Computed values

crystal & system & theory & remark & core-level Cu 2p3/2 binding energy (from the Fermi level, calibrated to one measured line) [eV] & core-level Cu 2p3/2 binding-energy shift (relative to the substrate's own line) [eV] \\
\hline
pristine Cu(111) & surface Cu atom (bonded to 9 Cu, and to Si of the adsorbate; level with the adsorbate-free surface's top heavy atom; Cu-Cu 2.48 to 2.58 Å, Cu-adsorbate Si 2.79 Å) beside reacted Si(nPr)Cl3 (split into C3H7Cl2Si (on Cu) and Cl (on Cu)), adsorbed at an areal density of 1.14/nm² & RPBE ΔSCF on r²SCAN+rVV10 geometries & its lab check passed, but had no case like this; other products may be lower & 932.61 & -0.20 \\